Computed values

Formula	Space group	Theory	Computed VBM–CBM gap [eV]
Ba2 I2 Mg1 Te2	I4/mmm	HSE06	1.67